PBEsol predicts that Nb4Mn in I4/m has a density of states within about 0.2 eV of the Fermi energy of 0.881 states/eV per atom, a Voigt–Reuss–Hill shear modulus of 46.51 GPa, a Young's modulus (Voigt–Reuss–Hill average) of 129.4 GPa, a c11 of 263.8 GPa, a c12 of 179.1 GPa and a c13 of 146.9 GPa. PET-MAD-S 1.6 (machine-learned potential) gives KAgTe in P-6m2 (remark: without LO-TO splitting) a top zone-centre optical mode of 141 1/cm. DSH gives Mg3Zn2O5 in C2/m (+1.5% biaxial strain in the (010) plane, other dimensions held) a computed lowest direct band-gap energy E_dir of 6.095 eV. TASK predicts that Au2N2C2SO in Pm (biaxially strained by +3% in the (001) plane, cell otherwise fixed) has a computed electronic band gap of 2.7 eV. PBEsol predicts that In2Al3As5 in R3m (remark: doubtful) has a low-frequency dielectric constant of 14. r2SCAN+D3(BJ) predicts that MgCd2S3 in P-3m1 (remark: without LO-TO splitting) has a top zone-centre optical mode of 330 1/cm. HSE12 gives Ta2Co3Cu in R-3m a density of states within about 0.2 eV of the Fermi energy of 0.226 states/eV per atom. r2SCAN+D3(BJ) gives C4O6 in P2_1/c (4 GPa) (remark: without LO-TO splitting) a top zone-centre optical mode of 1922 1/cm.